Simulation summary

cubic BST 50/50 [Fm-3m] | SCAN (remark: doubtful: it includes the strain energy of another functional's geometry) | energy difference ΔE with respect to the P4/mmm phase 6.59 meV/atom